gallium tantalum oxide (GaTaO4) [I41md]; PET-OMAD-S (machine-learned potential); Hill-averaged shear modulus G_H: 88.34 GPa; Young's modulus (Voigt–Reuss–Hill average): 232.8 GPa; elastic modulus C11: 411.5 GPa; elastic modulus C12: 41.91 GPa; elastic modulus C13: 156.1 GPa; elastic modulus C33: 398.3 GPa
cesium gold fluoride (CsAuF6) [R-3m], biaxial ε_∥ = -1%, (0001) plane; PET-MAD-S 1.6 (machine-learned potential); strain energy per atom: 0.494 meV per atom; average in-plane stress (tensile positive): -0.435 GPa
beryllium cadmium tin phosphide (BeCdSn2P4) [I-4]; DFT-PBEsol; formation enthalpy: -0.1 eV atom⁻¹
intermetallic Nb3Mo2Ru [P4/mmm], lattice fixed to that of V3Mo2Ru; DFT-PBEsol; (ρλ)_c: 9.902 10⁻¹⁶ Ω m²
intermetallic Ca10MgCd [I4/mmm]; revTPSS (remark: doubtful: it includes the strain energy of another functional's geometry); formation enthalpy: -0.1 eV atom⁻¹
intermetallic NiLi7 [Fm-3m]; LAK; near-Fermi-level density of states (DOS, window half-width ≈ 0.2 eV): 0.414 states/eV per atom
Sr4Au4As3P [Imm2], -1% biaxial strain in the (001) plane; DFT-PBEsol; mean atomic volume: 25 Å³ per atom
sodium lithium magnesium telluride (NaLiMgTe2) [I-4m2]; DFT-PBEsol; calculated minimum direct energy gap: 1.829 eV
Ge2Si3Sn5 [R3m]; DFT-r2SCAN (remark: without LO-TO splitting); highest phonon wavenumber at q = 0 (without LO–TO splitting): 359 cm-1
intermetallic MoAl2 [P2/m], lattice fixed to that of TiAl2; MS2; calculated VBM–CBM gap: 0.0 eV; vs experiment: unstrained MoAl2 (phase not stated): band gap 0 eV (metallic, no gap)
rubidium actinium sulfide (RbAcS2) [P63/mmc]; DFT-r2SCAN (remark: without LO-TO splitting); highest phonon wavenumber at q = 0 (without LO–TO splitting): 252 cm-1
CCa2O4 [Pnma]; GW (G0W0 from r²SCAN); calculated minimum direct energy gap: 6.291 eV